When the reaction Rh(acac)(cod)* → Rh(cod)* + acac* on Rh(111) precovered with 7.6 O per nm² (1.57 nm² cell, acac: acetylacetonate, cod: 1,5-cyclooctadiene) is calculated with harmonic transition-state theory on r2SCAN+rVV10//rev-vdW-DF2 (remark: the same calculation in rev-vdW-DF2 missed its lab check on clean surfaces' barriers; the layer has a lower arrangement that the search missed; the layer rearranges into a higher form than its reference, and a lower one may exist; the search may have missed a lower arrangement of the layer; the slab's lower magnetic state isn't used; may be too fast, as any rise to the separated fragments isn't counted), the log10(reaction probability per collision from the gas) at 300 °C, site blocking by the layer ignored is 0.0.